Simulation summary

Q: What does r2SCAN+SOC give for Mg_In in RuIn2 [P4/mmm, tetragonal] (1 out of 16)?
A: The substitution energy is 0.0 eV.

Task: estimate the r2SCAN+D3(BJ)-ATM result for Ge_O (site 3 of 3) in SrTa4O11 [P6322, hexagonal] (1 out of 22).
Answer: substitution energy 8.2 eV

Q: What does optB88-vdW give for Sn_Al in A15 V3Al (1 out of 8) (remark: doubtful: it includes the strain energy of another functional's geometry)?
A: The substitution energy is 0.3 eV.

Q: What does MS-B86bl give for Li substituting for Mg in Ba3Mg2Al7 [C2/m] (1 in 6) (remark: doubtful: it includes the strain energy of another functional's geometry)?
A: The substitution energy is -0.1 eV.

Q: What does DFT-PBEsol give for Ga_Al in AgZn2AlSe4 [I-42m, tetragonal] (1 out of 5)?
A: The substitution energy is 0.6 eV.

Task: estimate the DFT-PBEsol result for Ga_Hg in HgZn3Se4 [P3m1, trigonal] (1 out of 4).
Answer: substitution energy -0.1 eV

Q: What does BEEF-vdW give for Hg_In in chalcopyrite AgInSe2 [I-42d, tetragonal] (1 out of 10)?
A: The substitution energy is 1.8 eV.

Q: What does MS1 give for Sc_Ta (site 1 of 2) in Ta2TiSiC4 [P3m1, trigonal] (1 out of 8) (remark: doubtful: it includes the strain energy of another functional's geometry)?
A: The substitution energy is -1.0 eV.

Q: What does AM05 give for Hf substituting for Zr in Mg3Zr2 [R-3m] (1 in 14) (remark: doubtful: it includes the strain energy of another functional's geometry)?
A: The substitution energy is 0.0 eV.

Q: What does DFT-PBEsol give for Cl_C in Ti6CSb2 [P-62m, hexagonal] (1 out of 6)?
A: The substitution energy is 0.6 eV.

Q: What does DFT-PBEsol give for Co_Si in Zr2Si [I4/mcm, tetragonal] (1 out of 8)?
A: The substitution energy is 2.2 eV.

Q: What does WC give for Si substituting for Mo in Mo2Ga2C [P63/mmc] (1 in 16) (remark: doubtful: it includes the strain energy of another functional's geometry)?
A: The substitution energy is 2.6 eV.

Q: What does PET-MAD-S 1.6 (machine-learned potential) give for Cl substituting for N in V3Ga2N [P4132] (1 in 4)?
A: The substitution energy is 3.0 eV.

Q: What does DFT-HSE06 give for Li substituting for Sc in Sc2C [P-3m1] (1 in 18)?
A: The substitution energy is 1.5 eV.

Q: What does DFT-r2SCAN give for Fe_Zr in ZrGeO4 [C2/c, monoclinic] (1 out of 4)?
A: The substitution energy is 9.7 eV.

Q: What does DFT-r2SCAN give for Pb_In (6-fold site) in MgSnIn4S8 [R3m, rhombohedral] (1 out of 8)?
A: The substitution energy is 0.6 eV.

Q: What does SevenNet-l3i5 (machine-learned potential) give for Ta_Hf in AlB2-type HfB2 (1 out of 8)?
A: The substitution energy is 0.8 eV.

Task: estimate the DFT (LDA) result for Cl substituting for Se (site 2 of 2) in Pb8S3Se4Te [P4/mmm] (1 in 8) (remark: doubtful).
Answer: substitution energy -0.4 eV

Q: What does AM05 give for P_B (7-fold site) in NiB4 [R-3m, rhombohedral] (1 out of 52) (remark: doubtful: it includes the strain energy of another functional's geometry)?
A: The substitution energy is 1.7 eV.

Task: estimate the DFT-PBEsol result for Pt_Cu in Sc4AgCu2Zn [R-3m, rhombohedral] (1 out of 8).
Answer: substitution energy -2.2 eV

Task: estimate the SevenNet-l3i5 (machine-learned potential) result for Al_Si (site 1 of 4) in Ge2Si [Pmm2, orthorhombic] (1 out of 16).
Answer: substitution energy 0.0 eV

Q: What does DFT-PBEsol give for O_N (5-fold site) in Nb4N5 [I4/m, tetragonal] (1 out of 20)?
A: The substitution energy is -1.8 eV.

Q: What does r2SCAN+SOC give for Sb_Sn (site 1 of 2) in Ba2AuSn3 [Fmmm, orthorhombic] (1 out of 12) (remark: doubtful: it includes the strain energy of another functional's geometry)?
A: The substitution energy is -0.2 eV.

Q: What does DFT-PBEsol give for Pb substituting for Ga (site 3 of 6) in Ga6AlP3As4 [Cm] (1 in 18)?
A: The substitution energy is 1.9 eV.

Q: What does DFT (LDA) give for In_Pb (site 3 of 4) in MgPb7Se8 [P-1, triclinic] (1 out of 14) (remark: doubtful: it includes the strain energy of another functional's geometry)?
A: The substitution energy is 0.3 eV.

Task: estimate the DFT-PBEsol result for K substituting for Ca in BaSrCaFeO6 [F-43m] (1 in 4).
Answer: substitution energy 5.2 eV

Task: estimate the PET-MAD-S 1.6 (machine-learned potential) result for Sn_In in Mg4Pt2InAl [P-6m2, hexagonal] (1 out of 4).
Answer: substitution energy 0.0 eV

Task: estimate the DFT-PBEsol result for Cd_In in tetragonal AgInS2 (1 out of 8).
Answer: substitution energy 0.9 eV

Task: estimate the DFT-PBEsol result for Sn_As (next to 4 In) in In3AlAs2Sb2 [Pmm2, orthorhombic] (1 out of 8).
Answer: substitution energy 1.1 eV

Task: estimate the DFT-r2SCAN result for Bi substituting for Nb in TaNbMo2S8 [Pmm2] (1 in 4) (remark: doubtful: it includes the strain energy of another functional's geometry).
Answer: substitution energy 4.8 eV

Q: What does PET-OMat-S (machine-learned potential) give for a substitutional vanadium impurity at the Mn site (next to 8 Al and 4 Mn) in Mn5Al8 [R3m, rhombohedral] (1 out of 10)?
A: The substitution energy is 0.1 eV.

Q: What does vdW-DF2 give for Sc substituting for Mo in Mg2Mo3O8 [P63mc] (1 in 6) (remark: doubtful: it includes the strain energy of another functional's geometry)?
A: The substitution energy is -3.5 eV.